DFT results

We ran r2SCAN+rVV10 on the (001) facet of orthorhombic Ta₃Pd₆Hg₂ in Pmmn, no. 59 and found that its work function is 4.26 eV.
When a neutral iron monovacancy (V_Fe) in cubic MnFe₃Si₄ in Im3̄m, no. 229 (Fe-rich) is calculated with DFT-r2SCAN, the defect formation energy is 1.45 eV.